Calculated properties

crystal	space group	system	method	remark	²⁹Si Fermi contact term [MHz]	anisotropic part b of the silicon-29 hyperfine interaction (where A∥ = a + 2b) [MHz]
4H-SiC	P63mc	As on Si's site next to Be on Si's site, 4H polytype, charge 0, spin 1/2, on the hexagonal site of Si and the quasi-cubic site of Si, about C1 symmetry, nucleus: Si with 4 C at 1.86 to 1.90 Å, 1.86 Å from the atom with the most spin, the 3rd highest in isotropic coupling's size of 3 such	r2SCAN on HSE06 geometries	the isotropic part lacks core polarization	23.9	0.50
diamond cubic Si	Fd-3m	In on Si's site next to Te on Si's site, charge 0, spin 1/2, about C3v symmetry, nucleus: Si with 4 Si at 2.35 to 2.36 Å, 5.77 Å from the atom with the most spin, mean of 6 alike	PBEsol on HSE06 geometries	the cell is far too small for this state; the isotropic part lacks core polarization	-22.2	-0.27